Formula, Functional, Remark, Work of separation [J/m²]
Al (110) (Fm-3m) on Li3PO4 (100) (Pnma), r2SCAN+rVV10, this method failed a lab check: work of separation, 0.470